When P_Al at the Σ3 (111)[1-10] STGB in CsCl-type NiAl (one impurity atom per 0.57 nm²) is calculated with RPBE (remark: not checked against measurements), the segregation energy from a substitutional site in bulk NiAl (negative if bound) (most stable site) is -0.54 eV.
When La_i in amorphous ZrO2 (charge state +3, averaged over cells) is calculated with DFT-r2SCAN (remark: a learned potential made the glass), the Bader charge of La (at the start of migration) is 2.20 e, the net spin moment (at the start of migration) is 0 μB, the distance from La to its nearest atom (at the start of migration) is 2.35 Å and the strain energy of the glass (at the start of migration) is 4.22 eV.
When the reaction CO2* → CO* + O* on Ni/Si-terminated NiSi(010) (axes b < a < c) is calculated with harmonic transition-state theory on RPBE//rev-vdW-DF2, the log10 of the forward rate constant in s⁻¹ (200 °C) is 7.2, the log10 of the forward rate constant in s⁻¹ (300 °C) is 8.3, the log10 of the forward rate constant in s⁻¹ (400 °C) is 9.1, the log10 of the backward rate constant in s⁻¹ (300 °C, per site at unit coverages) is 1.6 and the log10 of the reaction probability per collision from the gas (300 °C) is -4.5.
We ran transition-state theory on r2SCAN+rVV10 on the reaction BuSH → SBu* + H* (by S-H scission, opening one of the surface's Si-N bonds; BuSH = butanethiol) on amorphous Si3N4 with 4.3 NH2 and 4.3 NH per nm² (1.16 nm² cell, gas at 10 Pa) (remark: this method missed its lab check on sticking probabilities; its edge-sharing tetrahedra may be unusually reactive; one patch of a glass that a learned potential made; the slab has a lower form; with estimated vibrations) and found that its log10 of the prefactor of the reaction from the adsorbed state in s⁻¹ (250 °C) is 12.1 and its log10 of the rate constant of the reaction from the adsorbed state in s⁻¹ (250 °C) is 4.0.
We ran optB88-vdW//r2SCAN+rVV10 on the reaction O-H* + Hf(NMe2)4 → O-Hf(NMe2)3* + HNMe2 (Hf(NMe2)4 = tetrakis(dimethylamido)hafnium) at a full inhibitor layer of (dimethylamino)trimethylsilane (bound by SiMe3(NMe2) + H* → SiC3H9* + C2H7N; 2.5 per nm²) on OH-terminated amorphous HfO2 (6.7 OH nm⁻²) (supercell area of 1.19 nm²) (remark: not checked against measurements; a surface atom is drawn up, over an unknown barrier; one patch of a glass that a learned potential made) and found that its reaction energy (from the separated reactants to the adsorbed products) is -0.81 eV and its reaction energy (from the separated reactants to the separated products) is -0.39 eV.
We ran RPBE//r2SCAN+rVV10 on the reaction H2 → H* + H* on bare RuO2(110) (1.18 nm² cell) (remark: r2SCAN+rVV10 missed its lab check on barriers; its electronic state is in doubt; r2SCAN+rVV10's magnetism here may be an artefact) and found that its activation barrier (from the adsorbed state) is 0.39 eV and its transition-state energy (relative to the separated reactants) is 0.22 eV.
When the reaction Si-O + NH3 → Si-NH2 + H-O of one molecule with one Si-O bond in amorphous SiO2 network (single typical site: bond length 1.63 Å, Si under attack with 4 O neighbors, departing O with 2 Si neighbors and a bond angle of 125°) is calculated with rev-vdW-DF2 on r2SCAN+rVV10 geometries (remark: barely checked against measurements; a learned potential made the glass; probably about 0.2 eV too low, to judge by coupled cluster on molecules), the transition-state energy (relative to the free gas and the empty glass) is 1.70 eV and the activation barrier (from the molecule's lowest state beside the bond) is 1.89 eV.
When MoI3* dissociation to MoI2* + I* at the (111) surface of molybdenum is calculated with rev-vdW-DF2, the Mo-I distance in the transition state (breaking bond) is 4.22 Å, the magnitude of the transition state's imaginary frequency (rigid slab) is 36 cm-1, the net Bader charge on the adsorbate in the transition state is -1.21 e and the zero-point correction to the forward barrier is -0.01 eV.
When the band of the wag of SiH2 bonded to Ge and Si (mixed with the twist of SiH2 bonded to Ge and Si; one mode per cell) at the reacting site after the step Si2H6(g) → Si2H5* + H* (at the two atoms of one dimer (bare Si and bare Ge)) on clean 2×1-reconstructed Si(001) surface (simulation cell of 2.4 nm²) is calculated with DFT-PBEsol (remark: the product may have lower forms), the harmonic wavenumber is 599 cm-1.
When dissociative ionization of gaseous NbFCl2 into NbFCl + Cl⁺ + 2 e⁻ by electron impact is calculated with r2SCAN-D4//ωB97X-D3(BJ) (remark: not checked against measurements), the thermochemical threshold energy at 0 K is 17.49 eV.
We ran scalar-relativistic r2SCAN on an isolated system of one neutral cobalt atom and one neutral iodine atom (different orbitals for different spins, lowest state found) and found that its expectation value of S² (2.2 Å apart) is 2.01.
We ran B2GP-PLYP-D3(BJ)//ωB97X-D3(BJ) on the gas-phase ion-pair dissociation e⁻ + GeF2(OH) → GeF(OH)⁺ + F⁻ + e⁻ (remark: not checked against measurements) and found that its thermochemical threshold energy at 0 K is 10.15 eV.
We ran optB88-vdW//rev-vdW-DF2 on adsorbed layer of B atoms on Ni(111) (A = 0.85 nm²) (remark: not checked against measurements; lies above a mixture of thinner and denser layers in rev-vdW-DF2) and found that its mean formation energy per adsorbate (16.5 per nm², against BH3(g) and H2(g)) is -0.95 eV and its mean formation energy per adsorbate (18.9 per nm², against BH3(g) and H2(g)) is -0.99 eV.
When Ti5Si3 (space group P63/mcm) (0.2 at.% Si-rich) is calculated with r2SCAN + dilute-defect thermodynamics (remark: this method missed its lab check on diffusion in compounds), the effective activation energy at 300 °C of diffusion by the Ti vacancy, formation plus migration (in the basal plane) is 4.89 eV.
We ran DFT-r2SCAN on Ti at the Cu/TiN coincidence phase boundary with (111) planes facing each other and N-terminated TiN (one impurity atom per 0.66 nm², near-coincidence match of 4:3 surface cells, in-plane rotation 30°, misfit accommodated by straining TiN -2.4% and -2.4%) (remark: not checked against measurements; an idealized interface, with no sites tried inside the TiN; the two sides sheared, so it depends on the coverage) and found that its free-surface segregation energy from a substitutional site in bulk Cu (negative if bound) (solute on the TiN fracture surface) is -4.16 eV.
We ran ωB97M(2)//ωB97M-V on the gas-phase reaction Co(acac)3 + H2O → Co(OH)(acac)2 + Hacac (acac: acetylacetonato) (remark: not checked against measurements; the saddle lies below the separated products; the products need a change of spin; the barrier from the reactants' complex may be much higher) and found that its activation enthalpy at 298 K (one step, from separated reactants) is 112.9 kJ/mol.
We ran DFT-PBEsol on w-GaN with Be at 12.5% of the metal sites and charge-balancing vacancies at 4.17% of the N sites (zero external stress, single Ga42Be6N46 SQS cell, lowest-lying free (unconstrained) switching path found, 48-f.u. cell) (remark: not checked against measurements) and found that its switching barrier is 93.5 meV per formula unit.
We ran PBE0-D3(BJ)//ωB97X-D3(BJ) on the gas-phase dissociative electron attachment e⁻ + GaCpCl2 → GaCl2⁻ + Cp (remark: not checked against measurements) and found that its thermochemical threshold energy at 0 K is -0.40 eV.
We ran HSE06 on r2SCAN geometries on an O atom (bonded to 3 In and 1 Zn at 2.11 to 2.17 Å) in InGaZnO4 (amorphous, quench rate = 3 K/ps) (no defects, quench #3) (remark: such values missed their lab check; a learned potential made the glass) and found that its quadrupole coupling C_Q of ¹⁷O is 3.71 MHz.
When the reaction Al* + 3 F* + 2 Si(CH3)3(OCH3)(g) → Al vacancy + AlF(OCH3)2(g) + 2 SiF(CH3)3(g) at a top Al atom (originally bonded to 3 O and 3 F) on fluorinated α-Al2O3(0001), θ(F) = 15.3 nm⁻² (cell area 1.37 nm²) is calculated with RPBE//r2SCAN+rVV10 (remark: r2SCAN+rVV10 missed its lab check on which materials etch), the overall reaction energy per atom removed is 2.29 eV.
We ran rev-vdW-DF2//PBE0-D3(BJ) on the gas-phase reaction Al(N(CH3)2)I2 → AlI2 + N(CH3)2 (remark: not checked against measurements) and found that its reaction enthalpy at 298 K is 344.9 kJ/mol.
We ran LDA + Landauer transport on Co at the Σ11 (113)[1-10] symmetric tilt grain boundary in fcc Ir (substituting for Ir, 1.17 solute atoms per nm²) (remark: the same calculation in r2SCAN missed its lab check on pure metals' clean boundaries; what a magnetic solute adds depends strongly on the functional; may not be converged) and found that its specific resistance of one spin channel alone (spin up) is 0.623 fΩ m² and its specific resistance of one spin channel alone (spin down) is 0.571 fΩ m².
We ran rev-vdW-DF2 on a MoS2(bottom)/MoS2(middle)/WS2(top) trilayer in AbA BaB AcA registry (stacking notation starts at the bottom, capitals mark anions, common in-plane lattice imposed on the layers) (remark: not checked against measurements) and found that its lattice constant is 3.166 Å, its interlayer binding energy (per interface) is 22.62 meV/Å², its electrostatic potential step (vacuum above minus below) is -25.4 mV and its out-of-plane 2D polarization (positive upward) is -0.225 pC/m.
We ran HSE06 + transition-state theory with a kT/h prefactor on a regular silicon–oxygen bond near the interface of amorphous SiO2 deposited on amorphous InGaZnO4 (model 2) (2.1 Å into the amorphous SiO2 from interface 1, total charge 0, reaction: Si-O + HCl → Si-Cl + H-O) (remark: one path at one site in one model; may include a change elsewhere in the stack; not checked against measurements) and found that its log10 of the zero-point-corrected forward rate per second (at 125 °C) is -7.2, its log10 of the zero-point-corrected forward rate per second (at 400 °C) is 1.3, its log10 of the zero-point-corrected reverse rate per second (at 125 °C) is 8.5 and its log10 of the zero-point-corrected reverse rate per second (at 400 °C) is 10.5.